Simulation summary

Within LDA, ZnCdHg2S2Te2 (P3m1) (1 + 1 superlattice) is found to have a crystallographic density Dx of 6.857 g/cc, an average nearest-neighbor distance of 2.501 Å, a unit-cell edge length a of 4.243 Å, a cell length c of 13.95 Å, an average nearest-neighbor distance around Cd (CN = 4) of 2.661 Å and an average nearest-neighbor distance around Zn (CN = 4) of 2.526 Å.
Within PBE+D3, a two-dimensional structure of indium(II) telluride (bilayer, one layer rotated by 180°, Te directly above Te) is found to have a conduction band minimum below the vacuum level of 3.93 eV.
Within PBEsol, PdNiGe2 (Pmn2_1) is found to have an atomic volume of 14.6 A^3/atom.
Within HSE06, a two-dimensional structure of GST-124 (bilayer, 0° twist, Te atop Te) is found to have a workfunction of 4.13 eV.
Within PBE, ZnCdTi2C2Se2 (Pmm2) (superlattice, 1/1 stacking) is found to have an atomic volume of 18.9 A^3/atom.
Within PBEsol, AgGaSeS (I2_12_12_1) (superlattice, 1/1 stacking) is found to have a crystallographic density Dx of 5.271 g/cc, an average nearest-neighbor distance of 2.390 Å, a unit-cell edge length a of 5.693 Å, a unit-cell parameter b of 5.878 Å, a cell length c of 10.87 Å and an average nearest-neighbor distance around S (CN = 4) of 2.408 Å.
Within PBE, CoPt (P4/mmm) (3 + 3 superlattice) is found to have a crystallographic density Dx of 15.68 g/cc, an average nearest-neighbor distance of 2.568 Å, a unit-cell edge length a of 2.710 Å, a cell length c of 10.99 Å, an average nearest-neighbor distance around Co (CN = 12) of 2.589 Å and an average nearest-neighbor distance around Pt (CN = 12) of 2.759 Å. In experiments on CoPt (phase not stated), the density is 15.7 g/cm³ (X-ray density).
ScGaAl2O6 (Cm) (superlattice, 1/1 stacking) was studied in PBEsol, where its computed VBM–CBM gap equals 3.61 eV.